Calculated properties

With transition-state theory on r²SCAN+rVV10, we obtain for the reaction Hf(NEtMe)4 → Hf(NEtMe)3* + NEtMe* (Hf(NEtMe)4 = tetrakis(ethylmethylamido)hafnium) at a full inhibitor layer of butanethiol (bound by BuSH → C4H9S* + ½ H2; 5.7 per nm²), less one molecule per cell, on Ru(0001) (clean surface) (1.57 nm² cell, gas at 10 Pa) (remark: not checked against measurements; from a constrained structure, not a true saddle; with estimated vibrations) a log10(ν / s⁻¹) of the reaction out of the adsorbed state at 250 °C of 9.7 and a log10 of the forward rate constant from the adsorbed state (s⁻¹) at 250 °C of -40.2.
With transition-state theory on r²SCAN+rVV10, we obtain for the reaction O-[C3H9Si]* + Hf(MeCp)2Me(OMe) → O-Hf(MeCp)2(OMe)* + [C3H9Si]Me (Hf(MeCp)2Me(OMe) = methoxo(methyl)bis(methylcyclopentadienyl)hafnium) at a full inhibitor layer of (dimethylamino)trimethylsilane (bound by SiMe3(NMe2) + H* → SiC3H9* + C2H7N; 2.8 per nm²) on OH-terminated amorphous SiO2 (4.1 OH nm⁻²) (1.45 nm² cell, gas at 10 Pa) (remark: not checked against measurements; from a constrained structure, not a true saddle; one patch of a glass that a learned potential made; the slab has a lower form; with estimated vibrations) a log10(ν / s⁻¹) of the reaction out of the adsorbed state at 250 °C of 11.2 and a log10 of the forward rate constant from the adsorbed state (s⁻¹) at 250 °C of -24.7.
Calculations on the reaction C2H5O* + H2 → EtOH + H* at a full inhibitor layer of ethanol (bound by EtOH → C2H5O* + ½ H2; 6.7 per nm²) on TiN(100) (clean surface) (1.78 nm² cell, gas at 10 Pa) with transition-state theory on r²SCAN+rVV10 (remark: this method missed its lab check on layers' densities and losses; with estimated vibrations) yield a log10(ν / s⁻¹) of the reaction out of the adsorbed state at 250 °C of 12.1 and a log10 of the forward rate constant from the adsorbed state (s⁻¹) at 250 °C of 8.3.
With transition-state theory on r²SCAN+rVV10, we obtain for the reaction O-H* + Hf(NMe2)4 → O-Hf(NMe2)3* + HNMe2 (Hf(NMe2)4 = tetrakis(dimethylamido)hafnium) at a full inhibitor layer of aniline (bound by aniline + OH* → C6H6N* + H2O; 3.8 per nm²), less one molecule per cell, on disordered RuO2 layer on Ru(0001), with 3.8 OH per nm² (a model of ruthenium's native oxide) (1.57 nm² cell, gas at 10 Pa) (remark: not checked against measurements; from a constrained structure, not a true saddle; its electronic state is in doubt; one patch of a glass that a learned potential made; the top may be a constrained point on the way into the layer; with estimated vibrations) a log10(ν / s⁻¹) of the reaction out of the adsorbed state at 250 °C of 10.0 and a log10 of the forward rate constant from the adsorbed state (s⁻¹) at 250 °C of 3.1.